Compound	System	Functional	Remark	Passivation reaction energy (negative if exothermic) exchanging atoms with H2 molecules and F2 molecules (Fermi level at mid-gap of orthorhombic Hf0.5Zr0.5O2) [eV]	Passivation reaction energy (negative if exothermic) from HF (Fermi level at mid-gap of orthorhombic Hf0.5Zr0.5O2) [eV]
an O vacancy with added H and F near the interface of orthorhombic Hf0.5Zr0.5O2(100) on amorphous SiO2	0.3 Å into the orthorhombic Hf0.5Zr0.5O2 from interface 1	r²SCAN	one site in one model; not checked against measurements	-4.26	-1.45